DFT results

HISS+SOC gives the (001) surface of Ta2MoGe2Si4 (space group C2) (13.2 Å film) (remark: doubtful: it includes the strain energy of another functional's geometry) a surface energy of 2.2 J/m².